According to DD-PBE0 on HSE06 geometries, the point defect $\mathrm{Fe_{Ti}}$ in anatase (TiO$_{2}$) (charge -1, spin 5/2, about D2d symmetry, nucleus: Ti with 6 O at 1.90 to 2.00 Å, 3.03 Å from the atom with the most spin, mean of 4 alike) has a Voronoi atomic spin population ρ of 0.006 electrons.
At the r2SCAN meta-GGA level, tetragonal (P42/nmc) Hf0.5Zr0.5O2 with Ti on 6.25% of the cation sites (clamped to the polar phase's (001) plane at 0% biaxial strain, in its own lowest orientation, one quasi-random Hf15Zr15Ti2O64 cell) (remark: not checked against measurements; the tetragonal cell is distorted, and is tetragonal only on average) shows an ε$_{∞}$ (mean) of 4.92.
According to transition-state theory on RPBE//r2SCAN+rVV10, the etch step (*Ge)(*GeH)2GeF + HF(g) → (*Ge)(*GeH)GeF2 + *GeH2 (HF breaking the Ge-Ge chain bond) on Ge(110) surface with each topmost Ge atom bonded to one H atom (simulation cell of 1.36 nm²) (remark: r2SCAN+rVV10 missed its lab check on barriers) has a log10 of the forward rate per vacant site (s⁻¹) from the gas at a reactant partial pressure of 1 Torr and 25 °C of -28.7, a log10 of the forward rate per vacant site (s⁻¹) from the gas at a reactant partial pressure of 1 Torr and 250 °C of -15.1, a log10 of the forward rate per vacant site (s⁻¹) from the gas at a reactant partial pressure of 1 Torr and 600 °C of -7.7, a log10(k/s⁻¹) for barrier crossing from the adsorbed state at 25 °C of -22.6 and a log10(k/s⁻¹) for barrier crossing from the adsorbed state at 250 °C of -7.7.
At the DFT-LDA level, Gd-doped polar orthorhombic HfO$_{2}$ (Pca2₁) with Gd on 12.5% of cation sites and charge-compensating vacancies on 3.12% of O sites (single-domain (001) epitaxial film at 0% in-plane biaxial strain, single Hf$_{28}$Gd$_{4}$O$_{62}$ SQS, 1 ∥ long axis, 3 ∥ polarization defined relative to the fluorite phase) (remark: not checked against measurements) shows a piezoelectric stress constant e33 of -0.94 C/m², a piezoelectric stress constant e31 of -0.05 C/m², a piezoelectric stress constant e32 of -1.00 C/m², a piezoelectric stress constant e15 of 0.29 C/m² and a piezoelectric stress constant e24 of 0.74 C/m².
At the DFT (PBEsol) level, off-center O on Cu's site in Al$_{3}$Cu$_{2}$ (P$\bar{3}$m1, #164) (remark: not checked against measurements) shows a formation energy relative to the most stable O site in the extreme Cu-rich limit, where a native defect has zero formation energy of 0.00 eV, a formation energy relative to the most stable O site in the extreme Al-rich limit, where a native defect has zero formation energy of 0.00 eV and a formation energy relative to the most stable O site, at the midpoint of the chemical potential range of 0.00 eV.
At the r2SCAN meta-GGA level, V_O defect in amorphous In-Ga-Zn oxide, In/Ga/Zn = 4/1/1 (realization no. 5 of the 174-atom cell, electron chemical potential at the CBM, atomic reference ½O$_{2}$) (remark: a learned potential made the glass; not checked against measurements; a lower path may be missing) shows a formation energy of the most stable site plus percolation barrier for migration, charge +2 of 3.01 eV.
At the ωB97M-V/SMD//B3LYP-D4 level, aqueous Ga-As scission with OH⁻ as the etching species (GaCl$_{2}$(H$_{2}$O)-AsH$_{2}$ cluster for GaAs) (3 extra explicit H2O, [etchant] = 1 M, hydrolysis pathway) (remark: this method missed its lab check; includes the metal's uptake of water; the metal may hold too few waters) shows an electronic energy of the pre-reaction complex with respect to the separated reactants of -133.3 kJ/mol, an electronic energy of the first transition state relative to the separated reactants (Ga-As breaks) of -25.5 kJ/mol, an electronic energy of the intermediate relative to the separated reactants (with the bond broken and no new group other than water on the metal) of -40.7 kJ/mol, an electronic energy ΔE of the second TS (transfer of H) measured from the separated reactants of -31.7 kJ/mol and an electronic energy of the post-reactive complex measured from the reactants at infinite separation of -114.5 kJ/mol.
According to rev-vdW-DF2, the elementary step SiHF$_{2}$* + * → SiF$_{2}$* + H* on NiSi$_{2}$(111) with Si termination has a silicon-hydrogen distance in the activated complex (bond being broken) of 1.77 angstrom, a ν‡ (magnitude of the imaginary frequency, fixed slab) of 133 cm⁻¹, a q$_{ads}$(TS), net Bader charge of -0.47 e and a zero-point energy correction to the forward activation energy of -0.06 eV.